At the HSE06 level, Co3NiSi2 (cobalt nickel silicide) (P-4m2) shows a density of states within about 0.4 eV of the Fermi level of 0.502 states/eV per atom and a highest zone-centre vibration of the computed cell of 435.1 cm⁻¹. At the HSE06 level, Ti7MnGe4 (C2/m) (+1.6% biaxial strain in the (001) plane, other dimensions held) shows a density of states within about 0.4 eV of the Fermi level of 0.539 states/eV per atom, an energy relative to the unstrained cell of 9.383 meV/atom and a mean in-plane stress, positive in tension of 5.844 GPa. According to HSE06, the W-Nb compound WNb4 (P-1) has a density of states within about 0.4 eV of the Fermi level of 0.970 states/eV per atom. According to HSE06, Al3N2As (P3m1) (with the lattice vectors of Ga3N2As) has a density of states within about 0.4 eV of the Fermi level of 0.070 states/eV per atom. According to PBEsol, TaVRh2 (P4/mmm) has a density of states within about 0.4 eV of the Fermi level of 0.971 states/eV per atom, a highest zone-centre vibration of the computed cell of 256.7 cm⁻¹ and an energy of mixing from VRh and TaRh in the P4/mmm structure of -5.083 meV/atom. According to r²SCAN, La6AsP3Se2 (C2) (+2.4% equibiaxial strain in (100)) has a density of states within about 0.4 eV of the Fermi level of 0.348 states/eV per atom, an energy relative to the unstrained cell of 12.02 meV/atom and a mean in-plane stress, positive in tension of 2.765 GPa. At the r²SCAN level, Sc3ZnO (scandium zinc oxide) (Pm-3m) shows a density of states within about 0.4 eV of the Fermi level of 0.436 states/eV per atom. According to vdW-DF-C09, the Rh-Cd-Zn compound RhCd2Zn3 (P4/mmm) has a density of states within about 0.4 eV of the Fermi level of 0.327 states/eV per atom. According to r2SCAN+SOC, In2CuGa3O6 (indium copper gallium oxide) (C2/m) (+3% equibiaxial strain in (001)) has a density of states within about 0.4 eV of the Fermi level of 0.200 states/eV per atom. According to PBEsol, ordered NiAl1.5In0.5 (Pn-3m) (remark: doubtful) has a density of states within about 0.4 eV of the Fermi level of 0.397 states/eV per atom. At the r2SCAN+D3(BJ)-ATM level, VTa4MoC6 (P-3m1) shows a density of states within about 0.4 eV of the Fermi level of 0.413 states/eV per atom. At the PBEsol level, SrCa3Rh4Sn4 (I4mm) shows a density of states within about 0.4 eV of the Fermi level of 0.648 states/eV per atom, a shear modulus (Hill average) of 30.08 GPa, a Young's modulus (Hill average) of 77.28 GPa, a highest zone-centre vibration of the computed cell of 208.2 cm⁻¹, an energy of mixing from SrRhSn and CaRhSn in the P4/nmm structure of 4.461 meV/atom and a Poisson's ratio (Hill average) of 0.284. According to PBEsol, Ti4S5O (C2) has a density of states within about 0.4 eV of the Fermi level of 0.559 states/eV per atom, a shear modulus (Hill average) of 62.27 GPa, a Young's modulus (Hill average) of 151.3 GPa, a highest zone-centre vibration of the computed cell of 448.6 cm⁻¹, a Poisson's ratio (Hill average) of 0.215 and a longitudinal speed of sound in a polycrystal of 6.650 km/s. According to r2SCAN+rVV10, ZrW3S7Se (P3m1) has a density of states within about 0.4 eV of the Fermi level of 0.350 states/eV per atom. According to r2SCAN+D3(BJ)-ATM+SOC, Zr3Ti6CN2 (C2/m) has a density of states within about 0.4 eV of the Fermi level of 0.649 states/eV per atom. According to HISS, Pt9Al2Sn (P-3m1) has a density of states within about 0.4 eV of the Fermi level of 0.403 states/eV per atom. At the vdW-DF-cx level, the Sc-Hf-Zr-Ni compound Sc3HfZr2Ni6 (C2/m) shows a density of states within about 0.4 eV of the Fermi level of 0.887 states/eV per atom. According to LDA, the Pt-Pd-Ag compound Pt2Pd2Ag (C2/m) has a density of states within about 0.4 eV of the Fermi level of 1.425 states/eV per atom. According to PBEsol, the Zr-Ta-W compound Zr8TaW (P-1) has a density of states within about 0.4 eV of the Fermi level of 1.384 states/eV per atom, a shear modulus (Hill average) of 33.83 GPa, a Young's modulus (Hill average) of 91.58 GPa, a highest zone-centre vibration of the computed cell of 187.0 cm⁻¹, a Poisson's ratio (Hill average) of 0.353 and a longitudinal speed of sound in a polycrystal of 4.144 km/s. According to vdW-DF-cx, InAl6Sb3As4 (C2/m) (2 GPa) has a density of states within about 0.4 eV of the Fermi level of 0.367 states/eV per atom. According to revTPSS, Si2GeC (Cm) has a density of states within about 0.4 eV of the Fermi level of 0.071 states/eV per atom. At the BEEF-vdW level, HfNbTa2Ge2 (hafnium niobium tantalum germanide) (Cmcm) (2.5 GPa) shows a density of states within about 0.4 eV of the Fermi level of 0.478 states/eV per atom. According to r2SCAN+rVV10, Ni4BiP3Te4 (P3m1) has a density of states within about 0.4 eV of the Fermi level of 0.452 states/eV per atom, a highest zone-centre vibration of the computed cell of 300.5 cm⁻¹ and an energy of mixing from NiPTe and NiBiTe in the P3m1 structure of 7.295 meV/atom. According to HSE06, the Sc-Zr-Zn-Hg compound Sc8Zr2ZnHg (I4/mmm) (+1% [110] uniaxial strain) has a density of states within about 0.4 eV of the Fermi level of 0.953 states/eV per atom, an energy relative to the unstrained cell of 0.528 meV/atom and a uniaxial stress, positive in tension of 0.835 GPa. At the r²SCAN level, the Ca-Mg-Cd-Ga compound Ca6MgCd3Ga2 (I4mm) shows a density of states within about 0.4 eV of the Fermi level of 0.572 states/eV per atom. At the LDA level, NbCr2C2N (Amm2) shows a density of states within about 0.4 eV of the Fermi level of 0.394 states/eV per atom. At the rev-vdW-DF2 level, PtPdSe4 (platinum palladium selenide) (P-1) shows a density of states within about 0.4 eV of the Fermi level of 0.357 states/eV per atom. At the PBEsol level, Zr8Co3Ni (P422) shows a density of states within about 0.4 eV of the Fermi level of 1.188 states/eV per atom, a shear modulus (Hill average) of 27.20 GPa, a Young's modulus (Hill average) of 76.20 GPa, a highest zone-centre vibration of the computed cell of 218.9 cm⁻¹, an energy of mixing from Zr2Co and Zr2Ni in the I4/mcm structure of -0.150 meV/atom and a Poisson's ratio (Hill average) of 0.401. At the r²SCAN level, CuAu2SbSe4 (I-4) shows a density of states within about 0.4 eV of the Fermi level of 0.361 states/eV per atom and a highest zone-centre vibration of the computed cell of 195.1 cm⁻¹. According to r2SCAN+D3(BJ), Ti3Se5S (P31m) has a density of states within about 0.4 eV of the Fermi level of 0.291 states/eV per atom, a highest zone-centre vibration of the computed cell of 338.8 cm⁻¹ and an energy of mixing from TiSe2 and TiS2 in the P-3m1 structure of 0.774 meV/atom. At the HSE06 level, Zr2TiVAs2 (zirconium titanium vanadium arsenide) (Immm) shows a density of states within about 0.4 eV of the Fermi level of 0.345 states/eV per atom and a highest zone-centre vibration of the computed cell of 332.0 cm⁻¹. At the r2SCAN+SOC level, the Pt-Al compound Pt3Al (I4/mcm) shows a density of states within about 0.4 eV of the Fermi level of 0.497 states/eV per atom.